CH3CoNa3O7P2 (P21/m); r2SCAN+rVV10 shifted to the HSE06 gap; refractive index for 589 nm light polarised at an angle of 11° to the a-axis 1.55; refractive index (589 nm, 17° from c) 1.55; nb(589 nm) 1.58
1:2 ordered perovskite Ba3MgNb2O9; r2SCAN shifted to the HSE06 gap; n(E ⊥ c) at 589 nm 2.16; refractive index for 589 nm light polarised parallel to the c-axis 2.13
CaAlF5 (P2_12_12_1, orthorhombic); r2SCAN shifted to the HSE06 gap; refractive index na at 589 nm 1.43; nb(589 nm) 1.42; refractive index for 589 nm light polarised parallel to the c-axis 1.43
BaAg2CuF6 (P2_1/c, monoclinic); r2SCAN shifted to the HSE06 gap; refractive index for 589 nm light polarised at an angle of 58° to the a-axis 1.60; nb(589 nm) 1.64; refractive index (589 nm, 30° from c) 1.65